First-principles data

Q: What does HSE06 on r2SCAN geometries give for an In atom (bonded to 5 O; 3.89 Å from the defect) at an O vacancy (charge 0; the missing O was bonded to 1 Ga and 2 Zn; nearest metals Zn at 1.7 Å, Ga at 1.9 Å, Zn at 2.5 Å, Zn at 3.3 Å and Ga at 3.8 Å) in amorphous InGaZnO4 with a low mass density of 5.53 g cm⁻³ (remark: such values missed their lab check, which had only other elements; a learned potential made the glass; it may ionize in a larger cell)?
A: The C_Q(¹¹⁵In) is -235 MHz.

Task: estimate the r2SCAN meta-GGA result for an In atom (with a share of the trapped electrons; neighbours O at 2.16, 2.17 and 2.32 Å; nearest metal In at 2.93 Å; 1.85 Å from the defect) at an O vacancy (charge 0; the missing O was bonded to 2 In and 1 Ga; nearest metals In at 1.8 Å, In at 2.3 Å, Ga at 3.0 Å, Ga at 3.1 Å and Ga at 3.3 Å) in amorphous In-Ga oxide (In:Ga = 1:1) (remark: such values missed their lab check, which had only other elements; a learned potential made the glass).
Answer: C_Q(¹¹⁵In) -362 MHz and asymmetry parameter of the nuclear quadrupole interaction 0.81

Q: What does HSE06 on r2SCAN geometries give for an In atom (bonded to 6 O; 3.94 Å from the defect) at an O vacancy holding two H (charge +2; as one H on metal and a hydroxyl; the missing O was bonded to 3 In and 1 Zn; nearest metals Zn at 1.9 Å, In at 2.1 Å, In at 2.2 Å, In at 2.4 Å and In at 3.6 Å) in amorphous indium gallium zinc oxide with an atomic ratio of In:Ga:Zn = 4:1:1 (remark: such values missed their lab check, which had only other elements; a learned potential made the glass)?
A: The C_Q(¹¹⁵In) is 155 MHz.

Task: estimate the LAK on r2SCAN geometries result for an In atom (bonded to 5 O; to 6 O without the defect; 2.16 Å from the defect) at an O vacancy holding one H (charge -1; as H on metal; the missing O was bonded to 3 In and 1 Zn; nearest metals In at 1.9 Å, In at 2.2 Å, In at 2.2 Å, In at 2.4 Å and Zn at 2.9 Å) in amorphous In-Ga-Zn oxide (In:Ga:Zn = 4:2:3) (remark: such values missed their lab check, which had only other elements; a learned potential made the glass; it may ionize in a larger cell; metals trap two of the electrons, and in HSE06 such forms are almost never as stable as charge +1).
Answer: C_Q(¹¹⁵In) -341 MHz

Q: What does HSE06 on r2SCAN geometries give for an In atom (bonded to 6 O; 3.61 Å from the defect) at an O vacancy (charge +2; the missing O was bonded to 1 In and 3 Zn; nearest metals Zn at 2.0 Å, Zn at 2.2 Å, Zn at 2.5 Å, In at 2.6 Å and Zn at 3.4 Å) in In-Zn-O in the amorphous phase (In:Zn at. ratio 1:1) (remark: such values missed their lab check, which had only other elements; a learned potential made the glass)?
A: The C_Q(¹¹⁵In) is 228 MHz.

Task: estimate the LAK on r2SCAN geometries result for an In atom (bonded to 6 O at 2.15 to 2.34 Å) in amorphous In-Ga oxide (In:Ga = 3:1) (defect-free, quenched sample 4) (remark: such values missed their lab check, which had only other elements; a learned potential made the glass).
Answer: C_Q(¹¹⁵In) -162 MHz

Task: estimate the HSE06 on r2SCAN geometries result for an In atom (neighbours O at 2.14, 2.16, 2.16, 2.18 and 2.24 Å; nearest metal Ga at 3.12 Å; 2.05 Å from the defect) at an O vacancy (charge +2; the missing O was bonded to 2 In and 1 Ga; nearest metals In at 2.0 Å, In at 2.4 Å, Ga at 2.6 Å, Ga at 3.0 Å and Ga at 3.4 Å) in amorphous indium gallium zinc oxide with an atomic ratio of In:Ga:Zn = 3:2:1 (remark: such values missed their lab check, which had only other elements; a learned potential made the glass).
Answer: C_Q(¹¹⁵In) 202 MHz and asymmetry parameter of the nuclear quadrupole interaction 0.47

Q: What does r2SCAN with semicore states give for an In atom (bonded to 6 O at 2.12 to 2.57 Å) in amorphous indium gallium zinc oxide with an atomic ratio of In:Ga:Zn = 1:1:4 (defect-free, quenched sample 4) (remark: such values missed their lab check, which had only other elements; a learned potential made the glass)?
A: The C_Q(¹¹⁵In) is 262 MHz.

Task: estimate the HSE06 on r2SCAN geometries result for an In atom (bonded to 5 O; to 4 O without the defect; 2.67 Å from the defect) at interstitial H (charge +1; as a hydroxyl; nearest metals Zn at 2.5 Å, Zn at 2.5 Å, In at 2.7 Å, Zn at 2.7 Å and In at 3.0 Å) in amorphous In-Ga-Zn oxide (In:Ga:Zn = 2:1:3) (remark: such values missed their lab check, which had only other elements; a learned potential made the glass).
Answer: C_Q(¹¹⁵In) -256 MHz

Task: estimate the r2SCAN meta-GGA result for an In atom (bonded to 5 O; 3.84 Å from the defect) at an O vacancy holding one H (charge +1; as H on metal; the missing O was bonded to 4 In; nearest metals In at 2.0 Å, In at 2.1 Å, In at 2.4 Å, In at 2.4 Å and In at 3.7 Å) in amorphous In2O3 (remark: such values missed their lab check, which had only other elements; a learned potential made the glass).
Answer: C_Q(¹¹⁵In) 183 MHz and asymmetry parameter of the nuclear quadrupole interaction 0.80

Task: estimate the LAK on r2SCAN geometries result for an In atom (bonded to 4 O at 2.01 to 2.15 Å) in amorphous In-Ga-Zn oxide (In:Ga:Zn = 10:1:1) (defect-free, quenched sample 3) (remark: such values missed their lab check, which had only other elements; a learned potential made the glass; the sign means little, as η is near 1).
Answer: C_Q(¹¹⁵In) 290 MHz

Q: What does r2SCAN meta-GGA give for an In atom (bonded to 5 O at 2.07 to 2.26 Å) in amorphous In-Ga-Zn oxide (In:Ga:Zn = 3:1:2) (defect-free, quenched sample 2) (remark: such values missed their lab check, which had only other elements; a learned potential made the glass)?
A: The C_Q(¹¹⁵In) is 230 MHz and the asymmetry parameter of the nuclear quadrupole interaction is 0.48.

Q: What does HSE06 on r2SCAN geometries give for an In atom (bonded to 5 O; to 6 O without the defect; 2.25 Å from the defect) at an O vacancy (charge +2; the missing O was bonded to 4 In; nearest metals In at 1.8 Å, In at 2.2 Å, In at 2.2 Å, In at 2.8 Å and In at 3.6 Å) in amorphous indium gallium zinc oxide with an atomic ratio of In:Ga:Zn = 5:1:6 (remark: such values missed their lab check, which had only other elements; a learned potential made the glass; includes a lasting rearrangement of the glass)?
A: The C_Q(¹¹⁵In) is 180 MHz.

Task: estimate the LAK on r2SCAN geometries result for an In atom (with a share of the trapped electrons; neighbours O at 2.07, 2.11 and 2.20 Å; nearest metal Zn at 2.63 Å; 4.41 Å from the defect) at interstitial H (charge -1; as a hydroxyl; nearest metals In at 2.5 Å, Zn at 2.6 Å, Ga at 2.6 Å, In at 2.6 Å and In at 3.0 Å) in amorphous indium gallium zinc oxide with an atomic ratio of In:Ga:Zn = 2:1:1 (remark: such values missed their lab check, which had only other elements; a learned potential made the glass; it may ionize in a larger cell; metals trap two of the electrons, and in HSE06 such forms are almost never as stable as charge +1; includes a lasting rearrangement of the glass; the sign means little, as η is near 1).
Answer: C_Q(¹¹⁵In) -240 MHz and asymmetry parameter of the nuclear quadrupole interaction 0.92

Task: estimate the LAK on r2SCAN geometries result for an In atom (bonded to 6 O; to 5 O without the defect; 3.45 Å from the defect) at interstitial H (charge -1; as H on metal; nearest metals In at 1.9 Å, In at 2.1 Å, Ga at 2.2 Å, Zn at 3.0 Å and Zn at 3.1 Å) in amorphous indium gallium zinc oxide with an atomic ratio of In:Ga:Zn = 5:1:3 (remark: such values missed their lab check, which had only other elements; a learned potential made the glass; usually not the lowest form at this charge).
Answer: C_Q(¹¹⁵In) 355 MHz

Q: What does LAK on r2SCAN geometries give for an In atom (bonded to 6 O at 2.14 to 2.62 Å) in amorphous In-Zn oxide (In:Zn = 1:3) (defect-free, quenched sample 2) (remark: such values missed their lab check, which had only other elements; a learned potential made the glass)?
A: The C_Q(¹¹⁵In) is 221 MHz.